{"compound": "W4Fe4Si3As", "space_group": "P-43m", "system": "temperature: 300", "method": "r²SCAN", "remark": "without scattering by electrons; metallic, and in good metals electrons carry most of the heat; the lattice part leaves out scattering by electrons, so may be too high", "lattice thermal conductivity along the most conductive direction at 300 K (BTE, r2SCAN) [W/mK]": 29.05, "isotopically pure average lattice thermal conductivity at 300 K (r2SCAN, BTE) [W/mK]": 29.49, "r2SCAN-BTE κ_l ∥ a at 300 K [W/mK]": 29.05, "lattice contribution to the thermal conductivity along b at 300 K (Boltzmann transport, r2SCAN meta-GGA) [W/mK]": 29.05, "c-axis lattice thermal conductivity at 300 K from the Boltzmann transport equation with r2SCAN [W/mK]": 29.05}